crystal, theory, remark, length of the breaking N-O bond in the transition state [Å], magnitude of the TS imaginary frequency with the slab atoms held fixed [1/cm], "Q_ads^TS (Bader, net) [e]", zero-point energy contribution to the forward activation barrier [eV]
the reaction NO* → N* + O* on Rh(211), rev-vdW-DF2, -, 1.64, 477, -1.04, -0.05
reaction NO* → N* + O* on Sc/Si-terminated ScSi(010) (axes c < a < b), rev-vdW-DF2, -, 1.63, 212, -2.20, -0.02
dissociation step NO(a) → N(a) + O(a) on the C49-TiSi2(021) slab terminated by Si (bulk cell a < c < b), rev-vdW-DF2, the surface itself rearranges, 1.69, 472, -2.29, -0.04